Simulation summary

MACE-MPA-0 (machine-learned potential) gives NdAlSiGe in P3m1 a bulk modulus of 74 GPa. DFT-HSE06 gives the (010) surface of CdZnS2 in Pmc21 (6.9 Å film) a mean nearest-neighbour distance of 2.375 angstrom, a height difference between the highest and lowest nuclei in the film of 4.878 angstrom and a smallest interatomic separation of 2.338 angstrom. DFT (LDA) gives a sheet of Ag2MoBr6 in R-3 (2 layers) a vacuum work function of 6.01 eV. DFT-r2SCAN gives the Pd3AuSn6(11-20) surface in R-3m (6.6 Å thick film) a vacuum work function of 4.42 eV. PET-OMAD-S (machine-learned potential) gives Ba4Te3Se in Im-3m a ΘD (elastic) of 171.6 K. DFT-PBEsol gives the (101) surface of CrIr in P4/mmm (10.7 Å film) (remark: doubtful) a vacuum work function of 5.24 eV. optPBE-vdW predicts that a gold atom occupying a platinum lattice site (Au_Pt) in Nb2PtSi2 in P4/mbm (1 of 6 replaced) (remark: doubtful: it includes the strain energy of another functional's geometry) has a substitution energy E_sub of 1.57 eV. DFT-HSE06 predicts that the CaRhZn(010) surface in Pnma (8.7 Å thick film) has a theoretical bandgap energy of 0.00 eV.